Calculated properties

PW91 predicts that LuRh3B2 [No. 191] has a near-Fermi-level density of states (DOS, window half-width ≈ 0.2 eV) of 0.376 states/eV per atom.
r2SCAN gives In2Al2AsSb3 [No. 44] (at 1 GPa) a near-Fermi-level density of states (DOS, window half-width ≈ 0.2 eV) of 0.444 states/eV per atom.
PBEsol predicts that Ni2InBi [No. 99] (at 8 GPa) has a near-Fermi-level density of states (DOS, window half-width ≈ 0.2 eV) of 0.398 states/eV per atom and an average band velocity magnitude at EF of 5.548 10⁵ m/s.
r2SCAN+rVV10 predicts that SnCd3Se2Te2 [P4mm] (+3% biaxial strain in the (001) plane) has a near-Fermi-level density of states (DOS, window half-width ≈ 0.2 eV) of 0.166 states/eV per atom.